## orthorhombic IrCu2 (Immm, No. 71)
r2SCAN+SOC results
density of states within about 0.2 eV of the Fermi level: 0.700 states/eV per atom
mean Fermi velocity: 4.075 10⁵ m/s

## orthorhombic MnPt5 (Cmmm, No. 65), +2% biaxial strain in the (010) plane
HISS results
calculated band gap: 0.00 eV